Sc2Hf2CuAg3 [I4mm] by rev-vdW-DF2 → energy of formation -0.14 eV per atom
GeSnO4 [C2] by DFT (PBEsol) → density 3.797 g/cm³, mean distance to the nearest neighbour 1.835 Å, lattice constant a 9.141 Å, lattice constant b 5.312 Å, lattice constant c 9.201 Å, β of the conventional cell 91.42 °